alpha-stannous selenide (Pnma) by BLYP (remark: it relaxed far from the starting structure) => elastic stiffness c33 9.8 GPa, elastic stiffness c44 11.4 GPa, elastic stiffness c66 0.9 GPa
fcc palladium monohydride by revPBE => elastic stiffness c33 184 GPa, elastic stiffness c44 58.9 GPa, elastic stiffness c66 58.9 GPa